[PET-OMat-S (machine-learned potential)] Ru4NbTi3 [P4/mmm, #123]: shear modulus (VRH average) = 95.41 GPa, VRH Young's modulus = 248.8 GPa, single-crystal elastic constant C11 = 364.3 GPa, single-crystal elastic constant C12 = 118.8 GPa, single-crystal elastic constant C13 = 148.2 GPa, single-crystal elastic constant C33 = 347.0 GPa